DFT results

La4CoCd in F-43m, r2SCAN structure
functional: PBEsol
Sharvin conductance per unit area through the (001) plane: 0.172 ×10¹⁵ S/m²
Sharvin conductance per unit area through the (110) plane: 0.171 ×10¹⁵ S/m²
Sharvin conductance per unit area through the (111) plane: 0.173 ×10¹⁵ S/m²